DFT results

With DFT-r2SCAN, we obtain for Rh-site Si at the [1-10] symmetric tilt Σ3 (111) grain boundary in CsCl-type RhAl (site of lowest segregation energy, one solute atom per 0.61 nm²) a shortest Si–Rh interatomic distance involving the solute of 2.35 Å, a shortest Si–Al interatomic distance involving the solute of 2.64 Å and a Voronoi volume of the Si solute of 14.1 Å³.